First-principles data

amorphous phase of InGaZnO4 (270 K/ps quench), O atom (bonded to 1 In, 1 Ga and 1 Zn; 3.31 Å from the defect) at an O vacancy (charge 0; the missing O was bonded to 2 In, 1 Ga and 1 Zn; nearest metals Ga at 1.5 Å, Zn at 2.2 Å, In at 2.3 Å, In at 2.8 Å and Ga at 3.3 Å); r2SCAN meta-GGA (remark: not checked against measurements; a learned potential made the glass; with the core hole its sign may differ); initial-state ΔBE(O 1s) vs. the O mean in the defect-free film -0.04 eV; O 1s binding energy shift in the initial-state approximation, relative to the same atom without the defect 0.02 eV